DFT results

Crystal & Symmetry & Case & Functional & Remark & Electron effective mass [m_0] & experiment \\
\hline
Li$_2$NaF$_3$ & I4/mmm, #139 & uniaxially strained by -2% along [001] & PBE & - & 0.71 & - \\
MnI2 & C2/m & +1.2% uniaxial strain along [010] & mBJ & doubtful & 1.57 & - \\
Au$_3$AgS$_2$ & C2/m, #12 & - & PBE & doubtful: the gap is so narrow that the bands may be inverted & 0.31 & - \\
cubic perovskite PbCsBr$_3$ & - & - & PBE & - & 0.23 & - \\
Al$_2$BiLaO$_6$ & P4$_2$/mcm, #132 & at 8 GPa & r2SCAN & - & 0.48 & - \\
HfZrSnGeO8 & Pm & -1% uniaxial strain along [001] & PBEsol & - & 0.38 & - \\
Ba2ZrPbO6 & Fm-3m & +1.5% biaxial strain in the (111) plane & PBE & - & 0.37 & - \\
ordered W$_{0.5}$Mo$_{0.5}$S$_{0.25}$Se$_{1.75}$ & Cm, #8 & under biaxial strain of -0.75% in the (100) plane & GFN1-xTB (tight binding) & doubtful & 0.75 & - \\
zinc-blende SiC & - & uniaxially strained by -0.75% along [110] & r2SCAN & - & 0.29 & unstrained SiC (zincblende, F-43m): electron mass = 0.31 m_e \\
HfSiO$_4$ & P$\bar{4}$2$_1$m, #113 & at 2.5 GPa & GLLB-SC & - & 2.36 & - \\
chalcopyrite CdSiAs$_2$ & - & - & PBEsol & - & 0.05 & - \\
GaScYN$_3$ & I4mm, #107 & using the YScAlN$_3$ cell parameters & LDA & - & 0.22 & - \\
PdNa$_2$C$_2$ & P$\bar{3}$m1, #164 & under biaxial strain of -1% in the (0001) plane & GLLB-SC & - & 0.31 & - \\
β-Si$_3$N$_4$ & - & - & GFN1-xTB (tight binding) & - & 1.26 & Si3N4 (amorphous): electron mass = 0.5 m_e (film, approximate value) \\
Sn$_3$TiO$_6$ & P4/mmm, #123 & using the TiPb$_3$O$_6$ cell parameters & PBEsol & doubtful & 0.75 & - \\
LiCSe2 & P21/c & - & PBEsol & - & 0.61 & - \\
Cd2SeSO8 & Amm2 & - & LDA & - & 0.40 & - \\
MoKS$_2$ & P$\bar{1}$, #2 & uniaxially strained by +2% along [100] & PBE & - & 0.66 & - \\
B6P & R-3m & - & GLLB-SC & - & 0.37 & - \\
gamma-TaNO & - & under biaxial strain of +1.6% in the (001) plane & r2SCAN & - & 1.21 & - \\
ordered Hf$_{0.25}$Zr$_{0.25}$Ti$_{0.5}$O$_2$ & C222, #21 & under biaxial strain of +1.5% in the (001) plane & PBE & doubtful & 0.84 & - \\
rock-salt SrS & Fm$\bar{3}$m, #225 & uniaxially strained by +2% along [001] & PBEsol+D3(BJ) & doubtful & 0.39 & - \\
Al$_3$Ga$_2$InN$_6$ & P3m1, #156 & - & PBE & - & 0.22 & - \\
MgPbSSe & R3m & - & PBE & - & 0.29 & - \\